formula & symmetry & theory & result \\
\hline
SrRu$_{2}$BGe$_{2}$ & P4/mmm & r²SCAN & density of states within about 0.2 eV of the Fermi level 0.336 states/eV per atom; Drude plasma energy (mean over directions) 3.691 eV; Drude plasma energy (in the basal plane) 3.619 eV; Drude plasma energy (along c) 3.829 eV; resistivity times mean free path, ρλ (mean over directions) 18.84 10⁻¹⁶ Ω m²; resistivity times mean free path, ρλ (in the basal plane) 19.41 10⁻¹⁶ Ω m² \\
Ta₂WCN₂ & Amm2 & PBEsol & lowest optical phonon at the zone centre (negative if imaginary) 147.2 cm⁻¹ \\